Relaxed structures from a DFT study of the reaction N-Al(NH2)(OiPr)* + NH3 → N-Al(NH2)2* + iPrOH (co-reactant's ligand exchange; following N-H* + AlMe2(OiPr) → N-AlMe(OiPr)* + CH4 and then N-AlMe(OiPr)* + NH3 → N-Al(NH2)(OiPr)* + CH4; the grafted Al is bonded to one N and two NH2 of the surface) on β-Si3N4(0001) with 6.0 NH2 and 6.0 NH per nm²

They can include metastable forms, forms that only their symmetry keeps from distorting, and reference structures, such as a clean host or a free molecule. Many lattices were held, and may come from another functional. Learned potentials proposed many of the starting structures, and made any amorphous part.

A slab (1 Al, 3 C, 53 H, 70 N, 1 O and 45 Si atoms), relaxed in r2SCAN+rVV10 with the first 60 atoms held:
173
Lattice="13.1581 0 0 -6.5791 11.3953 0 0 0 25" pbc="T T F"
H 10.907 0.976 6
H 6.859 1.361 6
H 1.971 1.461 6
H 4.328 4.775 6
H 0.28 5.159 6
H 8.55 5.26 6
H -2.251 8.573 6
H 6.859 8.958 6
H 1.971 9.058 6
H 4.546 1.866 6.36
H -0.657 2.727 6.36
H 9.268 3.005 6.359
H -2.033 5.664 6.36
H 5.922 6.525 6.36
H 2.69 6.803 6.359
H 4.546 9.463 6.36
H -0.657 10.323 6.36
H -3.89 10.602 6.359
N 8.772 0 7.197
Si 10.487 0.212 7.197
Si 7.731 1.378 7.197
Si 1.52 2.207 7.197
N -0.203 2.392 7.197
N 4.609 2.426 7.197
N 8.752 2.779 7.197
N 2.193 3.798 7.197
Si 3.908 4.011 7.197
Si 1.152 5.177 7.197
Si 8.099 6.006 7.197
N -1.97 6.225 7.197
N 6.376 6.19 7.197
N 2.173 6.577 7.197
N -4.386 7.597 7.197
Si -2.672 7.809 7.197
Si 7.731 8.975 7.197
Si 1.52 9.804 7.197
N -0.203 9.989 7.197
N 4.609 10.023 7.197
N -4.406 10.375 7.197
N 4.386 0 8.649
N 10.985 1.02 8.649
N 1.97 1.372 8.649
N 6.782 1.406 8.649
Si 5.059 1.591 8.649
Si -1.152 2.42 8.649
Si 9.251 3.586 8.649
N -2.193 3.798 8.649
N 4.406 4.818 8.649
N 0.203 5.205 8.649
N 8.549 5.171 8.649
Si -1.52 5.39 8.649
Si 5.427 6.218 8.649
Si 2.672 7.384 8.649
N 4.386 7.597 8.649
N -2.173 8.617 8.649
N 1.97 8.969 8.649
N 6.782 9.003 8.649
Si 5.059 9.188 8.649
Si -1.152 10.017 8.649
Si -3.908 11.183 8.649
N 8.772 0.003 10.119
Si 10.494 0.202 10.095
Si 7.74 1.393 10.098
Si 1.509 2.207 10.102
N -0.213 2.399 10.088
N 4.61 2.405 10.092
N 8.756 2.798 10.095
N 2.193 3.797 10.127
Si 3.913 3.997 10.105
Si 1.159 5.186 10.102
Si 8.087 6.011 10.1
N -1.959 6.214 10.096
N 6.361 6.195 10.098
N 2.184 6.589 10.098
N -4.386 7.602 10.133
Si -2.663 7.798 10.104
Si 7.732 8.988 10.098
Si 1.51 9.81 10.092
N -0.217 9.981 10.099
N 4.61 10.009 10.1
N -4.403 10.389 10.099
N 10.992 1.019 11.531
N 6.788 1.41 11.544
Si 5.069 1.561 11.542
Si -1.157 2.415 11.549
N 1.975 8.981 11.541
N 6.778 9.007 11.544
N 1.958 1.374 11.556
Si 9.248 3.61 11.555
N -2.189 3.805 11.646
N 4.409 4.797 11.557
N 0.224 5.232 11.56
N 8.542 5.188 11.554
Si -1.498 5.39 11.56
Si 5.411 6.207 11.555
Si 2.672 7.399 11.555
N -2.165 8.591 11.565
Si 5.051 9.214 11.591
Si -1.149 9.988 11.57
Si -3.921 11.19 11.568
N 4.384 7.601 11.666
N -2.195 11.366 11.66
N -0.139 2.434 12.923
N 4.56 2.408 12.919
N 8.732 2.759 12.94
N -2.018 6.249 12.947
N 6.432 6.235 12.924
Si 10.504 0.232 12.996
Si 7.72 1.385 13.003
Si 1.554 2.226 13.015
Si 3.931 3.985 13.03
Si 1.158 5.166 13.023
Si 8.115 6 13.022
N 2.168 6.551 12.96
Si -2.683 7.819 13.026
Si 7.706 8.934 12.983
Si 1.586 9.851 12.975
N -0.123 9.989 12.956
N 4.562 10.047 12.99
N -4.448 10.319 12.96
N 8.787 0.039 13.131
N 2.215 3.817 13.161
N 8.766 7.594 13.187
H 4.137 1.783 13.605
H 9.516 2.647 13.592
H -0.472 3.128 13.596
H -2.435 5.61 13.624
H -3.676 10.246 13.627
H -0.446 10.697 13.62
H 2.871 6.624 13.695
H 5.946 6.546 13.76
N 10.871 1.245 14.35
N 6.73 1.265 14.416
N 2.127 1.414 14.422
N 0.144 5.064 14.416
N 8.655 5.182 14.438
N -2.258 8.739 14.425
N 6.642 8.956 14.426
N 2.241 9.073 14.425
H 11.842 1.491 14.491
H 5.583 4.46 14.507
N 4.575 4.586 14.499
H 1.846 0.465 14.611
H 6.015 1.966 14.559
H 8.407 4.21 14.56
H -0.533 5.8 14.563
H 1.881 8.135 14.575
H -1.28 8.962 14.556
Al 4.455 9.098 14.599
H 4.408 5.559 14.749
H 6.747 9.859 14.886
H 6.962 8.267 15.104
H 10.449 0.9 15.205
O 4.321 7.403 15.172
H 2.024 9.644 15.24
H 7.246 1.086 15.268
H 2.223 1.975 15.257
H 0.625 4.819 15.27
H 8.618 5.704 15.303
H -2.688 8.427 15.286
H 1.873 6.611 16.038
N 4.503 10.196 16.089
H 5.077 11.029 16.077
H 2.983 5.24 16.249
C 3.907 7.193 16.525
C 2.723 6.236 16.617
H 5.45 5.745 16.937
H 3.564 8.145 16.956
H 4.601 9.794 17.013
C 5.091 6.696 17.343
H 5.91 7.422 17.307
H 2.399 6.149 17.659
H 4.817 6.541 18.391

A slab (1 Al, 3 C, 53 H, 70 N, 1 O and 45 Si atoms), relaxed in r2SCAN+rVV10 with the first 60 atoms held:
173
Lattice="13.1581 0 0 -6.5791 11.3953 0 0 0 25" pbc="T T F"
H 10.907 0.976 6
H 6.859 1.361 6
H 1.971 1.461 6
H 4.328 4.775 6
H 0.28 5.159 6
H 8.55 5.26 6
H -2.251 8.573 6
H 6.859 8.958 6
H 1.971 9.058 6
H 4.546 1.866 6.36
H -0.657 2.727 6.36
H 9.268 3.005 6.359
H -2.033 5.664 6.36
H 5.922 6.525 6.36
H 2.69 6.803 6.359
H 4.546 9.463 6.36
H -0.657 10.323 6.36
H -3.89 10.602 6.359
N 8.772 0 7.197
Si 10.487 0.212 7.197
Si 7.731 1.378 7.197
Si 1.52 2.207 7.197
N -0.203 2.392 7.197
N 4.609 2.426 7.197
N 8.752 2.779 7.197
N 2.193 3.798 7.197
Si 3.908 4.011 7.197
Si 1.152 5.177 7.197
Si 8.099 6.006 7.197
N -1.97 6.225 7.197
N 6.376 6.19 7.197
N 2.173 6.577 7.197
N -4.386 7.597 7.197
Si -2.672 7.809 7.197
Si 7.731 8.975 7.197
Si 1.52 9.804 7.197
N -0.203 9.989 7.197
N 4.609 10.023 7.197
N -4.406 10.375 7.197
N 4.386 0 8.649
N 10.985 1.02 8.649
N 1.97 1.372 8.649
N 6.782 1.406 8.649
Si 5.059 1.591 8.649
Si -1.152 2.42 8.649
Si 9.251 3.586 8.649
N -2.193 3.798 8.649
N 4.406 4.818 8.649
N 0.203 5.205 8.649
N 8.549 5.171 8.649
Si -1.52 5.39 8.649
Si 5.427 6.218 8.649
Si 2.672 7.384 8.649
N 4.386 7.597 8.649
N -2.173 8.617 8.649
N 1.97 8.969 8.649
N 6.782 9.003 8.649
Si 5.059 9.188 8.649
Si -1.152 10.017 8.649
Si -3.908 11.183 8.649
N 8.773 0.003 10.119
Si 10.495 0.202 10.096
Si 7.741 1.394 10.098
Si 1.508 2.207 10.101
N -0.214 2.401 10.088
N 4.611 2.405 10.091
N 8.756 2.8 10.097
N 2.192 3.797 10.127
Si 3.913 3.996 10.102
Si 1.158 5.186 10.103
Si 8.086 6.01 10.102
N -1.96 6.214 10.097
N 6.361 6.194 10.097
N 2.183 6.587 10.096
N -4.387 7.602 10.138
Si -2.665 7.798 10.105
Si 7.731 8.989 10.101
Si 1.51 9.81 10.091
N -0.217 9.978 10.099
N 4.61 10.008 10.099
N -4.402 10.389 10.098
N 10.994 1.017 11.531
N 6.792 1.41 11.545
Si 5.074 1.56 11.54
Si -1.159 2.417 11.547
Si 2.675 7.397 11.549
N 1.974 8.976 11.538
N 6.777 9.016 11.549
N 1.958 1.373 11.555
Si 9.247 3.612 11.559
N -2.19 3.807 11.646
N 4.411 4.795 11.553
N 0.223 5.239 11.564
N 8.536 5.19 11.561
Si -1.5 5.393 11.562
Si 5.411 6.205 11.554
N -2.168 8.591 11.569
Si 5.048 9.212 11.589
Si -1.147 9.985 11.571
Si -3.916 11.193 11.564
N 4.386 7.599 11.657
N -2.19 11.366 11.657
N -0.137 2.446 12.918
N 4.56 2.405 12.914
N 8.741 2.752 12.943
N 6.424 6.245 12.928
N -2.028 6.251 12.949
Si 10.508 0.23 13
Si 7.725 1.381 13.005
Si 1.554 2.227 13.013
Si 3.927 3.979 13.019
Si 1.161 5.17 13.024
Si 8.106 6.007 13.028
N 2.179 6.548 12.955
Si -2.692 7.822 13.03
Si 7.703 8.952 12.991
Si 1.591 9.846 12.972
N -0.119 9.986 12.958
N 4.547 10.035 12.987
N -4.435 10.324 12.956
N 8.789 0.032 13.134
N 2.213 3.817 13.157
N 8.753 7.604 13.203
H 4.142 1.781 13.605
H 9.525 2.636 13.597
H -0.471 3.133 13.596
H -2.443 5.61 13.627
H -3.659 10.242 13.618
H -0.438 10.701 13.618
H 2.888 6.609 13.686
H 5.941 6.586 13.756
N 10.893 1.235 14.352
N 6.734 1.265 14.418
N 2.123 1.416 14.42
H 11.87 1.488 14.437
N 0.161 5.091 14.428
N 8.649 5.181 14.439
N -2.26 8.745 14.425
N 2.241 9.045 14.422
N 6.644 9.053 14.444
H 8.413 4.203 14.54
H 5.577 4.487 14.475
N 4.566 4.583 14.486
H 1.877 8.103 14.545
H -1.283 8.977 14.542
H 1.877 0.455 14.596
H 6.028 1.975 14.563
H -0.521 5.826 14.562
Al 4.432 9.101 14.607
H 4.384 5.558 14.718
H 6.751 10.003 14.8
H 10.577 0.775 15.204
O 4.402 7.393 15.16
H 7.003 8.44 15.173
H 1.983 9.606 15.233
H 7.261 1.098 15.267
H 2.221 1.969 15.259
H 0.651 4.871 15.285
H 8.573 5.687 15.311
H -2.675 8.424 15.291
N 4.368 10.23 16.071
H 3.056 5.301 16.342
H 5.148 10.827 16.318
H 2.126 6.813 16.463
H 5.648 5.403 16.596
C 4.275 7.089 16.55
C 3.011 6.28 16.827
H 6.414 6.987 16.864
H 3.965 9.922 16.947
C 5.524 6.381 17.067
H 4.194 8.027 17.116
H 2.889 6.125 17.904
H 5.462 6.235 18.149

A slab (1 Al, 3 C, 53 H, 70 N, 1 O and 45 Si atoms), relaxed in r2SCAN+rVV10 with the first 60 atoms held:
173
Lattice="13.1581 0 0 -6.5791 11.3953 0 0 0 25" pbc="T T F"
H 10.907 0.976 6
H 6.859 1.361 6
H 1.971 1.461 6
H 4.328 4.775 6
H 0.28 5.159 6
H 8.55 5.26 6
H -2.251 8.573 6
H 6.859 8.958 6
H 1.971 9.058 6
H 4.546 1.866 6.36
H -0.657 2.727 6.36
H 9.268 3.005 6.359
H -2.033 5.664 6.36
H 5.922 6.525 6.36
H 2.69 6.803 6.359
H 4.546 9.463 6.36
H -0.657 10.323 6.36
H -3.89 10.602 6.359
N 8.772 0 7.197
Si 10.487 0.212 7.197
Si 7.731 1.378 7.197
Si 1.52 2.207 7.197
N -0.203 2.392 7.197
N 4.609 2.426 7.197
N 8.752 2.779 7.197
N 2.193 3.798 7.197
Si 3.908 4.011 7.197
Si 1.152 5.177 7.197
Si 8.099 6.006 7.197
N -1.97 6.225 7.197
N 6.376 6.19 7.197
N 2.173 6.577 7.197
N -4.386 7.597 7.197
Si -2.672 7.809 7.197
Si 7.731 8.975 7.197
Si 1.52 9.804 7.197
N -0.203 9.989 7.197
N 4.609 10.023 7.197
N -4.406 10.375 7.197
N 4.386 0 8.649
N 10.985 1.02 8.649
N 1.97 1.372 8.649
N 6.782 1.406 8.649
Si 5.059 1.591 8.649
Si -1.152 2.42 8.649
Si 9.251 3.586 8.649
N -2.193 3.798 8.649
N 4.406 4.818 8.649
N 0.203 5.205 8.649
N 8.549 5.171 8.649
Si -1.52 5.39 8.649
Si 5.427 6.218 8.649
Si 2.672 7.384 8.649
N 4.386 7.597 8.649
N -2.173 8.617 8.649
N 1.97 8.969 8.649
N 6.782 9.003 8.649
Si 5.059 9.188 8.649
Si -1.152 10.017 8.649
Si -3.908 11.183 8.649
N 8.773 0.004 10.12
Si 10.496 0.204 10.097
Si 7.741 1.395 10.099
Si 1.508 2.207 10.101
N -0.213 2.402 10.087
N 4.611 2.404 10.092
N 8.757 2.801 10.098
N 2.192 3.798 10.129
Si 3.914 3.996 10.103
Si 1.158 5.187 10.103
Si 8.086 6.01 10.103
N -1.959 6.215 10.096
N 6.362 6.194 10.097
N 2.183 6.587 10.095
N -4.387 7.602 10.138
Si -2.665 7.799 10.105
Si 7.73 8.989 10.101
Si 1.51 9.811 10.091
N -0.217 9.978 10.099
N 4.608 10.009 10.097
N -4.403 10.389 10.099
N 10.998 1.018 11.532
N 6.793 1.411 11.547
Si 5.073 1.558 11.54
Si -1.157 2.419 11.546
Si 2.674 7.397 11.549
N 1.973 8.976 11.538
N 6.774 9.017 11.549
N 1.959 1.374 11.555
Si 9.249 3.613 11.56
N -2.188 3.809 11.644
N 4.413 4.793 11.555
N 0.224 5.242 11.564
N 8.535 5.19 11.562
Si -1.499 5.395 11.562
Si 5.411 6.205 11.554
N -2.169 8.591 11.569
Si 5.044 9.21 11.586
Si -1.147 9.985 11.571
Si -3.917 11.193 11.564
N 4.384 7.597 11.651
N -2.191 11.364 11.656
N 4.557 2.399 12.915
N -0.132 2.458 12.913
N 8.747 2.752 12.945
N 6.423 6.249 12.927
N -2.033 6.252 12.947
Si 10.512 0.23 13.001
Si 7.727 1.384 13.006
Si 1.558 2.232 13.011
Si 3.935 3.977 13.024
Si 1.163 5.172 13.025
Si 8.104 6.008 13.029
N 2.18 6.551 12.958
Si -2.696 7.823 13.03
Si 7.697 8.953 12.992
Si 1.593 9.851 12.968
N -0.118 9.988 12.957
N 4.536 10.028 12.981
N -4.439 10.324 12.957
N 8.791 0.036 13.133
N 2.219 3.821 13.163
N 8.749 7.607 13.207
H 4.137 1.776 13.605
H 9.529 2.633 13.601
H -0.463 3.15 13.588
H -2.449 5.61 13.624
H -3.664 10.243 13.62
H -0.438 10.702 13.617
H 2.899 6.606 13.682
H 5.938 6.58 13.757
N 10.918 1.223 14.354
N 6.737 1.268 14.421
N 2.123 1.415 14.419
H 11.893 1.499 14.377
N 0.153 5.087 14.42
N 8.646 5.183 14.44
N -2.259 8.743 14.426
N 2.235 9.057 14.43
N 6.629 9.062 14.447
H 8.42 4.203 14.542
H 5.6 4.453 14.474
N 4.59 4.571 14.488
H 1.887 8.106 14.529
H -1.28 8.968 14.541
H 1.861 0.457 14.59
H 6.025 1.974 14.56
H -0.533 5.817 14.552
Al 4.426 9.093 14.6
H 4.428 5.549 14.719
H 6.732 10.023 14.778
O 4.375 7.377 15.126
H 10.704 0.699 15.204
H 7.001 8.466 15.184
H 1.917 9.598 15.233
H 7.271 1.121 15.269
H 2.192 1.968 15.262
H 0.634 4.862 15.281
H 8.578 5.688 15.312
H -2.671 8.419 15.291
N 4.395 10.208 16.075
H 2.984 5.253 16.214
H 1.988 6.726 16.214
C 4.107 7.095 16.505
H 5.24 10.56 16.505
H 5.56 5.492 16.692
C 2.855 6.238 16.67
H 3.734 10.069 16.828
H 3.928 8.041 17.031
H 6.193 7.113 17.062
C 5.325 6.452 17.157
H 2.637 6.099 17.733
H 5.148 6.283 18.224

A slab (1 Al, 3 C, 53 H, 70 N, 1 O and 45 Si atoms), relaxed in r2SCAN+rVV10 with the first 60 atoms held:
173
Lattice="13.1581 0 0 -6.5791 11.3953 0 0 0 25" pbc="T T F"
H 10.907 0.976 6
H 6.859 1.361 6
H 1.971 1.461 6
H 4.328 4.775 6
H 0.28 5.159 6
H 8.55 5.26 6
H -2.251 8.573 6
H 6.859 8.958 6
H 1.971 9.058 6
H 4.546 1.866 6.36
H -0.657 2.727 6.36
H 9.268 3.005 6.359
H -2.033 5.664 6.36
H 5.922 6.525 6.36
H 2.69 6.803 6.359
H 4.546 9.463 6.36
H -0.657 10.323 6.36
H -3.89 10.602 6.359
N 8.772 0 7.197
Si 10.487 0.212 7.197
Si 7.731 1.378 7.197
Si 1.52 2.207 7.197
N -0.203 2.392 7.197
N 4.609 2.426 7.197
N 8.752 2.779 7.197
N 2.193 3.798 7.197
Si 3.908 4.011 7.197
Si 1.152 5.177 7.197
Si 8.099 6.006 7.197
N -1.97 6.225 7.197
N 6.376 6.19 7.197
N 2.173 6.577 7.197
N -4.386 7.597 7.197
Si -2.672 7.809 7.197
Si 7.731 8.975 7.197
Si 1.52 9.804 7.197
N -0.203 9.989 7.197
N 4.609 10.023 7.197
N -4.406 10.375 7.197
N 4.386 0 8.649
N 10.985 1.02 8.649
N 1.97 1.372 8.649
N 6.782 1.406 8.649
Si 5.059 1.591 8.649
Si -1.152 2.42 8.649
Si 9.251 3.586 8.649
N -2.193 3.798 8.649
N 4.406 4.818 8.649
N 0.203 5.205 8.649
N 8.549 5.171 8.649
Si -1.52 5.39 8.649
Si 5.427 6.218 8.649
Si 2.672 7.384 8.649
N 4.386 7.597 8.649
N -2.173 8.617 8.649
N 1.97 8.969 8.649
N 6.782 9.003 8.649
Si 5.059 9.188 8.649
Si -1.152 10.017 8.649
Si -3.908 11.183 8.649
N 8.772 0.003 10.119
Si 10.494 0.202 10.095
Si 7.74 1.393 10.098
Si 1.509 2.206 10.102
N -0.214 2.399 10.089
N 4.61 2.405 10.092
N 8.757 2.798 10.095
N 2.193 3.797 10.127
Si 3.913 3.997 10.104
Si 1.16 5.186 10.102
Si 8.086 6.011 10.1
N -1.958 6.214 10.096
N 6.361 6.195 10.097
N 2.183 6.589 10.098
N -4.386 7.602 10.134
Si -2.663 7.798 10.104
Si 7.732 8.988 10.098
Si 1.51 9.81 10.092
N -0.217 9.981 10.099
N 4.61 10.009 10.1
N -4.403 10.389 10.099
N 10.992 1.019 11.531
N 6.789 1.41 11.544
Si 5.069 1.561 11.542
Si -1.157 2.415 11.549
N 1.974 8.981 11.541
N 6.778 9.008 11.544
N 1.958 1.374 11.556
Si 9.249 3.611 11.554
N -2.189 3.805 11.646
N 4.409 4.797 11.556
N 0.224 5.232 11.561
N 8.541 5.188 11.553
Si -1.497 5.39 11.56
Si 5.411 6.207 11.555
Si 2.672 7.399 11.555
N -2.165 8.591 11.566
Si 5.051 9.213 11.591
Si -1.149 9.988 11.57
Si -3.921 11.19 11.568
N 4.384 7.601 11.666
N -2.195 11.366 11.66
N -0.14 2.435 12.923
N 4.56 2.407 12.918
N 8.732 2.759 12.939
N -2.017 6.25 12.947
N 6.432 6.235 12.923
Si 10.504 0.232 12.996
Si 7.72 1.386 13.004
Si 1.554 2.226 13.015
Si 3.931 3.984 13.028
Si 1.159 5.167 13.024
Si 8.115 6.001 13.022
N 2.169 6.551 12.959
Si -2.683 7.819 13.026
Si 7.706 8.934 12.984
Si 1.585 9.851 12.975
N -0.124 9.99 12.956
N 4.56 10.046 12.99
N -4.448 10.319 12.959
N 8.787 0.039 13.132
N 2.215 3.817 13.162
N 8.766 7.594 13.187
H 4.14 1.783 13.606
H 9.516 2.65 13.592
H -0.473 3.127 13.597
H -2.432 5.61 13.625
H -3.676 10.246 13.626
H -0.447 10.7 13.619
H 2.872 6.625 13.696
H 5.946 6.552 13.757
N 10.872 1.244 14.351
N 6.732 1.269 14.418
N 2.125 1.413 14.422
N 0.147 5.067 14.418
N 8.653 5.183 14.439
N -2.26 8.739 14.425
N 6.642 8.955 14.425
N 2.239 9.071 14.425
H 11.843 1.487 14.495
H 5.588 4.466 14.495
N 4.579 4.585 14.496
H 1.844 0.464 14.609
H 6.024 1.977 14.567
H 8.405 4.211 14.562
H -0.527 5.806 14.568
H 1.878 8.134 14.574
H -1.284 8.968 14.556
Al 4.449 9.096 14.598
H 4.409 5.559 14.742
H 6.743 9.859 14.886
H 6.963 8.267 15.104
H 10.444 0.903 15.204
O 4.317 7.399 15.165
H 2.023 9.643 15.24
H 7.249 1.084 15.268
H 2.221 1.973 15.258
H 0.631 4.822 15.271
H 8.614 5.706 15.303
H -2.689 8.427 15.286
H 1.894 6.603 16.086
N 4.498 10.192 16.089
H 5.067 11.027 16.074
H 3.003 5.226 16.257
C 3.94 7.174 16.526
C 2.755 6.219 16.641
H 5.492 5.718 16.88
H 3.611 8.122 16.977
H 4.599 9.792 17.014
C 5.147 6.666 17.304
H 5.963 7.393 17.251
H 2.459 6.123 17.69
H 4.903 6.503 18.358

A slab (1 Al, 3 C, 53 H, 70 N, 1 O and 45 Si atoms), relaxed in r2SCAN+rVV10 with the first 60 atoms held:
173
Lattice="13.1581 0 0 -6.5791 11.3953 0 0 0 27.5" pbc="T T F"
H 10.907 0.976 6
H 6.859 1.361 6
H 1.971 1.461 6
H 4.328 4.775 6
H 0.28 5.159 6
H 8.55 5.26 6
H -2.251 8.573 6
H 6.859 8.958 6
H 1.971 9.058 6
H 4.546 1.866 6.36
H -0.657 2.727 6.36
H 9.268 3.005 6.359
H -2.033 5.664 6.36
H 5.922 6.525 6.36
H 2.69 6.803 6.359
H 4.546 9.463 6.36
H -0.657 10.323 6.36
H -3.89 10.602 6.359
N 8.772 0 7.197
Si 10.487 0.212 7.197
Si 7.731 1.378 7.197
Si 1.52 2.207 7.197
N -0.203 2.392 7.197
N 4.609 2.426 7.197
N 8.752 2.779 7.197
N 2.193 3.798 7.197
Si 3.908 4.011 7.197
Si 1.152 5.177 7.197
Si 8.099 6.006 7.197
N -1.97 6.225 7.197
N 6.376 6.19 7.197
N 2.173 6.577 7.197
N -4.386 7.597 7.197
Si -2.672 7.809 7.197
Si 7.731 8.975 7.197
Si 1.52 9.804 7.197
N -0.203 9.989 7.197
N 4.609 10.023 7.197
N -4.406 10.375 7.197
N 4.386 0 8.649
N 10.985 1.02 8.649
N 1.97 1.372 8.649
N 6.782 1.406 8.649
Si 5.059 1.591 8.649
Si -1.152 2.42 8.649
Si 9.251 3.586 8.649
N -2.193 3.798 8.649
N 4.406 4.818 8.649
N 0.203 5.205 8.649
N 8.549 5.171 8.649
Si -1.52 5.39 8.649
Si 5.427 6.218 8.649
Si 2.672 7.384 8.649
N 4.386 7.597 8.649
N -2.173 8.617 8.649
N 1.97 8.969 8.649
N 6.782 9.003 8.649
Si 5.059 9.188 8.649
Si -1.152 10.017 8.649
Si -3.908 11.183 8.649
N 8.772 0.003 10.118
Si 10.494 0.203 10.096
Si 7.74 1.393 10.098
Si 1.509 2.206 10.101
N -0.214 2.399 10.088
N 4.61 2.405 10.092
N 8.757 2.798 10.095
N 2.193 3.797 10.126
Si 3.913 3.997 10.104
Si 1.16 5.186 10.102
Si 8.086 6.011 10.1
N -1.959 6.214 10.096
N 6.361 6.195 10.097
N 2.184 6.589 10.098
N -4.386 7.602 10.133
Si -2.664 7.798 10.103
Si 7.732 8.988 10.098
Si 1.51 9.81 10.092
N -0.217 9.981 10.099
N 4.611 10.009 10.1
N -4.403 10.389 10.099
N 10.991 1.019 11.531
N 6.789 1.41 11.544
Si 5.069 1.562 11.543
Si -1.157 2.415 11.549
N 1.974 8.981 11.542
N 6.777 9.007 11.544
N 1.958 1.374 11.556
Si 9.249 3.61 11.554
N -2.188 3.805 11.647
N 4.409 4.798 11.557
N 0.224 5.232 11.56
N 8.542 5.188 11.553
Si -1.497 5.391 11.56
Si 5.41 6.207 11.555
Si 2.671 7.4 11.555
N -2.166 8.592 11.565
Si 5.051 9.214 11.59
Si -1.149 9.988 11.569
Si -3.922 11.19 11.568
N 4.384 7.602 11.665
N -2.196 11.367 11.66
N -0.139 2.434 12.923
N 4.561 2.409 12.919
N 8.733 2.759 12.94
N 6.432 6.235 12.923
N -2.017 6.251 12.947
Si 10.503 0.232 12.996
Si 7.72 1.386 13.004
Si 1.554 2.227 13.014
Si 3.932 3.986 13.029
Si 1.159 5.166 13.022
Si 8.115 6 13.021
N 2.167 6.552 12.96
Si -2.684 7.82 13.025
Si 7.705 8.933 12.984
Si 1.584 9.852 12.975
N -0.124 9.99 12.956
N 4.56 10.047 12.99
N -4.45 10.319 12.96
N 8.786 0.039 13.132
N 2.216 3.817 13.159
N 8.766 7.594 13.185
H 4.139 1.784 13.606
H 9.517 2.649 13.592
H -0.472 3.128 13.596
H -2.432 5.611 13.625
H -3.677 10.245 13.627
H -0.448 10.7 13.619
H 2.87 6.627 13.697
H 5.945 6.544 13.759
N 10.872 1.244 14.351
N 6.731 1.269 14.418
N 2.126 1.414 14.422
N 0.145 5.063 14.415
N 8.654 5.183 14.438
N -2.261 8.741 14.424
N 6.64 8.951 14.426
N 2.237 9.075 14.426
H 11.843 1.488 14.492
H 5.583 4.462 14.508
N 4.575 4.586 14.5
H 1.845 0.465 14.61
H 6.021 1.974 14.565
H 8.407 4.211 14.56
H -0.529 5.8 14.567
H 1.876 8.138 14.579
H -1.285 8.971 14.555
Al 4.453 9.098 14.597
H 4.406 5.559 14.75
H 6.747 9.851 14.893
H 6.957 8.257 15.1
H 10.449 0.899 15.205
O 4.312 7.402 15.168
H 2.022 9.65 15.239
H 7.248 1.086 15.269
H 2.222 1.975 15.257
H 0.626 4.812 15.268
H 8.615 5.705 15.303
H -2.69 8.427 15.285
H 1.868 6.589 16.036
N 4.502 10.195 16.088
H 5.077 11.026 16.077
H 2.992 5.233 16.262
C 3.894 7.199 16.52
C 2.72 6.23 16.62
H 3.538 8.152 16.94
H 5.447 5.771 16.957
H 4.594 9.793 17.012
C 5.079 6.724 17.35
H 5.89 7.457 17.308
H 2.396 6.148 17.663
H 4.802 6.58 18.398
